* Pd<sub>9</sub>AgBi<sub>2</sub> intermetallic [#123], under 6 GPa pressure: r2SCAN cell volume per atom 16.0 Å³ per atom
* HgCaPH [#186]: DD-RSH-CAM theoretical minimum vertical band gap 1.454 eV
* TlYbS<sub>2</sub> (thallium ytterbium sulfide) [#194]: PBEsol (remark: 4f levels left out) directional harmonic mean hole mass ⟨1/m<sub>h</sub>*⟩⁻¹ 0.315 m₀, G<sub>H</sub> 29.41 GPa, isotropic Young's modulus in the Voigt–Reuss–Hill (VRH) scheme 74.62 GPa, single-crystal elastic constant C11 91.88 GPa, single-crystal elastic constant C12 31.95 GPa
* K<sub>2</sub>H<sub>4</sub>CoTe<sub>2</sub>O<sub>10</sub> [#2]: HSE06 strong-absorption edge at α = 10 × 10⁴ cm⁻¹ 2.164 eV, reflectance (589 nm) 29.98 %, refractive index n (λ = 589 nm) 3.396, extinction coefficient k at 589 nm 0.276, refractive index n (λ = 193 nm) 1.686, extinction coefficient k at 193 nm 0.525
* In<sub>5</sub>Ga<sub>3</sub>P<sub>8</sub> (indium gallium phosphide) [#12]: r²SCAN+rVV10 (remark: doubtful: it includes the strain energy of another functional's geometry) formation energy -0.07 eV per atom
* MnCo3 [P63/mmc]: PBEsol (remark: doubtful) cell volume per atom 10.2 Å³ per atom
* SnVS<sub>4</sub> (tin vanadium sulfide) [#164]: LDA formation energy -0.67 eV per atom
* LuCr<sub>4</sub>C<sub>4</sub> (lutetium chromium carbide) [#87]: SevenNet-0 (machine-learned potential) cell volume per atom 10.4 Å³ per atom